Calculated properties

Ga replacing Hf near the interface of an amorphous HfO2 layer on amorphous InGaZn4O7, 2.1 Å into the amorphous HfO2 from interface 2, at a site bonded to 8 O by DFT-HSE06 (remark: one site in one model; this method missed its lab check) -> isotropic O-17 hyperfine coupling constant of the atom with the largest spin density, charge state +2 -47.3 MHz